Bi2LiKO6 in R3, #146, neutral Li(Bi) (site 2 of 2), 30-atom cell, from the pure elements by PET-OMat-S (machine-learned potential) => defect formation enthalpy ΔHf 0.0 eV
L12 TiCo3 in Pm-3m, (111) surface, 4.1 Å film by PBEsol (remark: doubtful) => total magnetic moment per atom 0.8 μB/atom
SnGe2Si3N8 in Pm, In substituting for Si (site 3 of 3), 11.1% In by PBE (remark: doubtful: the moment doesn't fit the electron count, so bands are partly filled on this k-mesh) => calculated maximum gap around the Fermi energy 2.292 eV, calculated energy gap between occupied and unoccupied states 0.000 eV
AlMo2WN4 in Cm, #8 by PBE => E_form -0.4 eV per atom
Hf2GeSiO8 in I-4, #82 by PBE => E_form -2.9 eV per atom
NbTaLi2O6 in R3, #146 by PBE => ρ_calc 5.873 g/cc, mean distance to the closest neighbouring atom 1.940 Å, unit-cell edge length a 5.189 Å, c-axis length 13.96 Å, mean nearest-neighbour (NN) distance of niobium for a coordination number of 3 1.901 Å, mean nearest-neighbour (NN) distance of tantalum for a coordination number of 3 1.912 Å
β-TaNO in P21/c, (010) surface, 10.1 Å film by HSE06@PBE => valence band maximum below the vacuum level 4.0 eV
(0001)-oriented AlVO3 surface in R-3, #148, 4.5 Å film by PBEsol => surface energy γ 1.7 J m⁻²